According to r2SCAN on HSE06 geometries, substitutional lutetium on the hafnium site in monoclinic HfO₂ (charge +1, spin 1, about C1 symmetry, nucleus: Lu with 7 O at 2.15 to 2.35 Å, part of the defect, 2.35 Å from the atom with the most spin) (remark: a lower, rearranged state exists; the isotropic part lacks core polarization) has an A_iso(¹⁷⁵Lu) of -9.93 MHz and an anisotropic ¹⁷⁵Lu hyperfine constant b (A∥ = a + 2b) of 5.07 MHz.